Task: estimate the r2SCAN+rVV10 result for the reaction B-O-H* + ZrCl4 → B-O-ZrCl3* + HCl (next cycle's ligand exchange; following O-H* + BCl3 → O-BCl2* + HCl and then O-BCl2* + H2O → O-BCl(OH)* + HCl and then O-BCl(OH)* + H2O → O-B(OH)2* + HCl; the grafted B is bonded to one O of the surface) on (101) face of α-cristobalite (SiO2) bearing 4.9 single silanols (≡Si–OH) per square nanometre (1.63 nm² cell).
Answer: highest occupied level of the slab relative to the vacuum level before the reaction -8.05 eV, lowest unoccupied energy level of the starting slab with respect to vacuum -1.42 eV and change in outward dipole moment per cell from the initial surface to the transition state -0.48 e Å